Calculated properties

Ge₂Hf₃SiZr₃ (#189) by GGA-PBEsol → DOS near EF (about ±0.2 eV) 0.581 states/eV per atom
AlC₂SiTi₄ (#187) by HSE → DOS near EF (about ±0.2 eV) 0.291 states/eV per atom